Calculated properties

formula  system  method  remark  result
BP (F-43m) with C on 6.25% of the P sites (2.7×10²¹ cm⁻³)  periodic array of neutral dopants, at the undoped r2SCAN lattice, no spin-orbit coupling  HSE06 on r2SCAN geometries  this method missed its lab check  optical effective mass m*_opt (undoped host, rigid bands, same hole concentration) 0.442 mₑ; ħω_p (unscreened, undoped host in the RBA, equal hole density) 2.89 eV
BP (F-43m) with 6.25% of the B atoms replaced by Si (2.7×10²¹ cm⁻³)  regularly spaced neutral dopants, constrained to the pristine r2SCAN cell, no SO coupling  r2SCAN  the same calculation in HSE06 missed its lab check  rigid-band electron optical effective mass of the undoped host at equal carrier density 0.443 mₑ; unscreened plasma energy Ep for an equal density of conduction electrons in the frozen band structure of the undoped crystal 2.89 eV
GaAlAs2 (P-4m2) with Zn on 12.5% of the Ga sites (1.4×10²¹ cm⁻³)  ordered alloy, periodic array of neutral dopants, at the undoped r2SCAN lattice, no spin-orbit coupling  TASK on r2SCAN geometries  the same calculation in HSE06 missed its lab check  optical effective mass m*_opt (undoped host, rigid bands, same hole concentration) 0.503 mₑ; ħω_p (unscreened, undoped host in the RBA, equal hole density) 1.94 eV
AlAs (F-43m) with S on 6.25% of the As sites (1.4×10²¹ cm⁻³)  periodic array of neutral dopants, at the undoped r2SCAN lattice, no spin-orbit coupling  TASK on r2SCAN geometries  the same calculation in HSE06 missed its lab check  rigid-band electron optical effective mass of the undoped host at equal carrier density 0.421 mₑ; unscreened plasma energy Ep for an equal density of conduction electrons in the frozen band structure of the undoped crystal 2.11 eV
SiGe (F-43m) with V replacing 3.12% of the Ge atoms (7.3×10²⁰ cm⁻³)  non-SOC calculation, ordered alloy host at its undoped r2SCAN lattice constants, periodic neutral impurity array  LAK on r2SCAN geometries  the same calculation in HSE06 missed its lab check  optical effective mass m*_opt (undoped host, rigid bands, same hole concentration) 0.334 mₑ; ħω_p (unscreened, undoped host in the RBA, equal hole density) 1.74 eV
α-Ga2O3 in space group R-3c with Sn on 1.56% of its Ga sites, N(Sn) = 6.5×10²⁰ cm⁻³  regularly spaced neutral dopants, constrained to the pristine r2SCAN cell, no SO coupling  r2SCAN  the same calculation in HSE06 missed its lab check  rigid-band electron optical effective mass of the undoped host at equal carrier density 0.374 mₑ; unscreened plasma energy Ep for an equal density of conduction electrons in the frozen band structure of the undoped crystal 1.55 eV
2H-WSe2 (P63/mmc) with Sb on 6.25% of the Se sites (2.0×10²¹ cm⁻³)  bulk layered crystal, periodic array of neutral dopants, at the undoped r2SCAN+rVV10 lattice, no spin-orbit coupling  LAK on r2SCAN+rVV10 geometries  the same calculation in HSE06 missed its lab check  optical effective mass m*_opt (undoped host, rigid bands, same hole concentration) 0.881 mₑ; ħω_p (unscreened, undoped host in the RBA, equal hole density) 1.78 eV
BP (F-43m) with 3.12% of the P atoms replaced by Se (1.3×10²¹ cm⁻³)  regularly spaced neutral dopants, constrained to the pristine r2SCAN cell, no SO coupling  TASK on r2SCAN geometries  the same calculation in HSE06 missed its lab check  rigid-band electron optical effective mass of the undoped host at equal carrier density 0.387 mₑ; unscreened plasma energy Ep for an equal density of conduction electrons in the frozen band structure of the undoped crystal 2.19 eV
GaP (F-43m) with 6.25% of the P atoms replaced by Te (1.5×10²¹ cm⁻³)  regularly spaced neutral dopants, constrained to the pristine r2SCAN cell, no SO coupling  r2SCAN  the same calculation in HSE06 missed its lab check; the sampled k-points may miss some valleys  optical effective mass m*_opt of the dopant-free host with as many extra electrons and a uniform neutralizing background 0.401 mₑ; unscreened plasma frequency of the undoped host with the same number of electrons in a jellium background 2.30 eV
AlP (F-43m) with S replacing 1.56% of the P atoms (3.8×10²⁰ cm⁻³)  regularly spaced neutral dopants, constrained to the pristine r2SCAN cell, no SO coupling  r2SCAN  the same calculation in HSE06 missed its lab check  rigid-band electron optical effective mass of the undoped host at equal carrier density 0.387 mₑ; unscreened plasma energy Ep for an equal density of conduction electrons in the frozen band structure of the undoped crystal 1.16 eV
Si3Ge (P-4m2) doped with thallium to 7.5×10²⁰ cm⁻³ (2.08% of the silicon sites)  ordered alloy, charge-neutral dopants repeated periodically, Si_2Ge_2-coordinated site, cell at the pristine-host r2SCAN lattice, site symmetry mm2 (C2v), spin-orbit omitted  HSE06 on r2SCAN geometries  this method missed its lab check; another form is close in energy, and other methods may prefer it  optical effective mass m*_opt (undoped host, rigid bands, same hole concentration) 0.348 mₑ; ħω_p (unscreened, undoped host in the RBA, equal hole density) 1.73 eV
2H-MoTe2 (P63/mmc) with Sb on 2.08% of the Te sites (5.4×10²⁰ cm⁻³)  bulk layered crystal, periodic array of neutral dopants, at the undoped r2SCAN+rVV10 lattice, no spin-orbit coupling  r2SCAN on r2SCAN+rVV10 geometries  the same calculation in HSE06 missed its lab check  optical effective mass m*_opt (undoped host, rigid bands, same hole concentration) 1.25 mₑ; ħω_p (unscreened, undoped host in the RBA, equal hole density) 0.774 eV